Simulation summary

compound, space group, system, theory, lowest optical phonon at the zone centre (negative if imaginary) [cm⁻¹]
ordered Cd0.5Zn0.5S, R3m, -, MACE-MPA-0 (machine-learned potential), 55.53
ordered Zr0.5Ti0.5Si, Pmmm, -, DFT (PBEsol), 64.09
KCd4P3, R-3m, "+3% biaxial strain in the (0001) plane, other dimensions held", DFT (PBEsol), 37.45
PtAsF, -, "ultrathin sheet, in-plane uniaxial ε = +3%, ⊥ shortest lattice translation", DFT (PBEsol), 173.8